Computed values

Task: estimate the DFT (PBEsol) result for W2C (space group Pbcn) (compare: mixture).
Answer: PBEsol equilibrium volume 12.30 Å³ per atom and E$_{f}$ (PBEsol) -0.091 eV atom⁻¹
Experimentally, W2C (phase not stated) has a formation enthalpy of -26.359 kJ/mol (298 K).